At the ωB97M-V//ωB97X-D3(BJ) level, gaseous BaI2 (name: barium diiodide) shows an I 5p weight in the hole orbital created by vertical ionization of 96 % and a root-mean-square radius of the orbital emptied on vertical ionisation of 3.1 angstrom.